Calculated properties

tetragonal V2Os3 (#139)
functional: DFT-HSE06
formation energy from the elements: -0.2 eV/atom